Simulation summary

We ran rev-vdW-DF2 on gaseous W(C6H9)(C5H5)(CO)2 (C6H9 has SMILES C1=CCCC[CH-]1) (from the crystal with space group P21/c, 4 formula units per primitive cell, hypothetical packing copied from the Cr analogue) and found that its dipole moment is 4.84 D and its d<sub>avg</sub>(W–C) is 2.265 Å.
When the reaction Ru(tmm)(CO)3 → Ru(tmm)(CO)2* + CO* (Ru(tmm)(CO)3 = tricarbonyl(trimethylenemethane)ruthenium) at a full inhibitor layer of acetylacetone (enol) (bound by Hacac → C5H7O2* + ½ H2; 2.5 per nm²), less one molecule per cell, on bare Ru(0001) surface (1.57 nm² surface unit cell) is calculated with optB88-vdW//r2SCAN+rVV10 (remark: not checked against measurements), the ΔE, separated reactants → adsorbed products is -2.17 eV.
When a Cl atom (in Cl4HOSi2; bonded to Si; one of 4 alike) of the adsorbed product of the step O-Si(SiCl3)Cl2* + H2O → O-Si(SiCl3)Cl(OH)* + HCl (earlier: Si2Cl6 binds at O-H and loses Cl as HCl; SiCl3 = trichlorosilyl) on α-cristobalite SiO2(101) with 4.9 single silanols per nm² (coverage 0.61 per nm²) is calculated with HSE06 ΔSCF on r2SCAN+rVV10 geometries (remark: its lab check passed, but had no case like this; the product may have lower forms), the Cl 2p3/2 XPS peak position on a binding-energy scale zeroed at the adsorbate-free surface's vacuum level and calibrated with one measured line is 206.10 eV.
We ran rev-vdW-DF2 on solid Sr(C9H23N3)(C2H12B2N)2 (C9H23N3 has SMILES CN(C)CCN(C)CCN(C)C, C2H12B2N has SMILES [BH3-][N+]([BH3-])(C)C) (molecular crystal, space group P21/c, 4 formula units per primitive cell, hypothetical packing copied from the Ba analogue) and found that its d<sub>avg</sub>(Sr–N) is 2.791 Å, its d<sub>avg</sub>(Sr–B) is 3.013 Å, its closest intermolecular B···H contact is 2.77 Å, its closest intermolecular H···H contact is 2.12 Å and its closest intermolecular C···B contact is 3.62 Å.
We ran r²SCAN on an In atom (bonded to 6 O; 3.68 Å from the defect) at an O vacancy (charge 0; the missing O was bonded to 2 In and 1 Ga; nearest metals Ga at 1.7 Å, In at 1.9 Å, In at 2.0 Å, Ga at 3.7 Å and In at 3.7 Å) in amorphous In-Ga oxide (In:Ga = 1:1) (remark: such values missed their lab check, which had only other elements; a learned potential made the glass; the structure isn't a minimum in HSE06; the sign means little, as η is near 1) and found that its C_Q (e²qQ/h) of ¹¹⁵In is 152 MHz and its EFG asymmetry parameter η is 0.97.
We ran rev-vdW-DF2 on dissociation of adsorbed Ir(PF<sub>3</sub>) into Ir* and PF<sub>3</sub>* on Ir(111) (remark: this method missed its lab check) and found that its forward activation barrier from the adsorbed reactant is 0.57 eV.
When interstitial Si in hexagonal La2O3 [P-3m1] (in the growth that favours it most, with chemical potentials relative to the elements of -0.27 eV for Si) is calculated with r2SCAN with HSE06 band edges (remark: a lower state may be missing; not checked against measurements), the defect formation energy at the valence band maximum (q = +3) is -6.11 eV, the defect formation energy at the valence band maximum (q = +2) is -3.40 eV, the defect formation energy at the valence band maximum (q = +1) is 1.07 eV and the defect formation energy at the valence band maximum (q = 0) is 4.87 eV.
When layer of Ti adatoms on the (0001) surface of Ti<sub>5</sub>Si<sub>3</sub> with mixed Si-Ti termination (1.44 nm² surface supercell) is calculated with r2SCAN+rVV10//rev-vdW-DF2 (remark: not checked against measurements; lies above a mixture of thinner and denser layers in rev-vdW-DF2; run without spin, with rev-vdW-DF2's change with spin added), the average formation energy per adsorbate at a coverage of 6.9 nm⁻², relative to bulk Ti is 0.07 eV, the average formation energy per adsorbate at a coverage of 8.3 nm⁻², relative to bulk Ti is 0.11 eV, the average formation energy per adsorbate at a coverage of 9.7 nm⁻², relative to bulk Ti is 0.12 eV and the average formation energy per adsorbate at a coverage of 11.1 nm⁻², relative to bulk Ti is 0.12 eV.